Computed values

Calculations on the gas-phase reaction TeMe(OSiMe3) → TeMe + OSiMe3 with PBE0-D3(BJ) (remark: not checked against measurements; spin-orbit coupling is treated only roughly) yield a bond-breaking enthalpy at 298 K of 260.3 kJ mol⁻¹ and a reaction entropy at a temperature of 298 K and a pressure of 1 bar of 166 J/(mol K).

With r2SCAN-D4//PBE0-D3(BJ), we obtain for the gas-phase reaction GeMe3(NHMe) → GeMe3 + NHMe (remark: not checked against measurements) a bond-breaking enthalpy at 298 K of 313.3 kJ mol⁻¹.